## hcp elemental silver, sheared by +2.25% between the [11-20] and [0001] axes
TPSS results
density of states N(E) averaged over approximately EF ± 0.2 eV: 0.281 states/eV per atom
average electron speed at the Fermi level: 13.44 10⁵ m/s

## CuAu-ordered AlGaN2, at a pressure of 8 GPa
DFT (r2SCAN) results
CBM effective mass: 0.29 m₀

## orthorhombic chromium indium boride (Cr2InB2) in Cmmm, no. 65, +4.5% [010] uniaxial strain
DFT-PBEsol results
lowest zone-centre optic mode frequency (negative when imaginary): 96.26 cm⁻¹

## Pb5CdSe3Te3 in P3m1
PET-MAD-S 1.6 (machine-learned potential) results
compression modulus: 45 GPa